Simulation summary

rev-vdW-DF2//r2SCAN+rVV10 run on H-terminated Si(111) surface, one H atop each top Si atom, after Br substitution of 7.8 H nm⁻², removal of one surface atom as SiBr(g), 1.15 nm² surface cell (remark: not checked against measurements; an upper bound) finished: removal energy (at the easiest site found, with any ligands taken from the surface) = 5.60 eV